Computed values

Within r2SCAN+U, CsTl2FeF6 [P2_1/c] is found to have a ΔHf of -2.5 eV/atom.

Mg3Ir4Al7 [C2/m] was studied in r2SCAN meta-GGA, where its ΔHf equals -0.7 eV/atom.

Ta3NbIn2C2 [P3m1] was studied in r2SCAN meta-GGA, where its ΔHf equals -0.5 eV/atom.

Ag2Sc2NpS6 [C2/m] was studied in r2SCAN meta-GGA, where its ΔHf equals -1.5 eV/atom.

Within r2SCAN meta-GGA, Sr3ScRu2O9 [P2_1/c] is found to have a ΔHf of -2.5 eV/atom.

Sc2Hf2O7 [C2/m] was studied in r2SCAN meta-GGA, where its ΔHf equals -3.7 eV/atom.

HfTi2C [Cmmm] was studied in r2SCAN meta-GGA, where its ΔHf equals -0.5 eV/atom.

Y4GeAs2 [I-42d] was studied in r2SCAN meta-GGA, where its ΔHf equals -1.3 eV/atom.

Mg3MnO4 [Pm-3m] was studied in r2SCAN+U, where its ΔHf equals -2.7 eV/atom.

BaAg2ZnGa [Imm2] was studied in r2SCAN meta-GGA, where its ΔHf equals -0.2 eV/atom.

Within r2SCAN meta-GGA, Bi2MgMnS4Cl2 [C2/m] is found to have a ΔHf of -1.1 eV/atom.

CaAg4Zn [Pmma] was studied in r2SCAN meta-GGA, where its ΔHf equals -0.1 eV/atom.

Within r2SCAN meta-GGA, Sc5Ga2Bi2 [Cmce] is found to have a ΔHf of -0.8 eV/atom.

Within r2SCAN meta-GGA, Mg4IrPdGe2 [P-6m2] is found to have a ΔHf of -0.5 eV/atom.

Within r2SCAN meta-GGA, Ca2Ir4Ga3Sn [P-4m2] is found to have a ΔHf of -0.6 eV/atom.

YbAuIn [P-62m] was studied in r2SCAN meta-GGA, where its ΔHf equals -0.8 eV/atom.

ScRhSn [P-62m] was studied in r2SCAN meta-GGA, where its ΔHf equals -0.9 eV/atom.

Rh2VGa [I4/mmm] was studied in r2SCAN meta-GGA, where its ΔHf equals -0.6 eV/atom.

Ca3Pd6In2 [Im-3m] was studied in r2SCAN meta-GGA, where its ΔHf equals -0.7 eV/atom.

Within r2SCAN meta-GGA, Y6Ir5Ga7 [P6_3/mcm] is found to have a ΔHf of -0.9 eV/atom.

MgTaMn4 [F-43m] was studied in r2SCAN meta-GGA, where its ΔHf equals 0.1 eV/atom.

Within r2SCAN meta-GGA, VMoN2 [P6_3/mmc] is found to have a ΔHf of -0.9 eV/atom.

Within r2SCAN meta-GGA, Ca2Ag3GaSn4 [P-4m2] is found to have a ΔHf of -0.3 eV/atom.

Within r2SCAN+U, K3Sr2MoO6 [C2/m] is found to have a ΔHf of -2.3 eV/atom.

Within r2SCAN+U, NpSnCl6 [R-3] is found to have a ΔHf of -1.7 eV/atom.

Within r2SCAN+rVV10, K2PI5 [I4mm] is found to have a ΔHf of -0.8 eV/atom.

Within r2SCAN meta-GGA, Cr6C2N [P-31m] is found to have a ΔHf of -0.1 eV/atom.

C11b MoGe2 was studied in r2SCAN meta-GGA, where its ΔHf equals -0.1 eV/atom.

Within r2SCAN meta-GGA, Fr4PtS [P4/mmm] is found to have a ΔHf of -0.6 eV/atom.

HfTiInC [P-6m2] was studied in r2SCAN meta-GGA, where its ΔHf equals -0.8 eV/atom.

Within r2SCAN+rVV10, K3ThCl7 [Cm] is found to have a ΔHf of -2.4 eV/atom.

TlCuUS4 [P2_1/m] was studied in r2SCAN meta-GGA, where its ΔHf equals -1.0 eV/atom.